V_O + 2 H near the m-HfO₂(001)/a-SiO₂ interface, defect depth 2.5 Å from interface 1, host m-HfO₂; DFT-r2SCAN (remark: one site in one model; shallow levels aren't counted; the passivant doesn't stay bonded at the defect; its depth differs with its charge); stable charge q for EF at the VBM of monoclinic HfO₂: 4 e; stable charge with the Fermi level at the CBM of monoclinic HfO₂: -2 e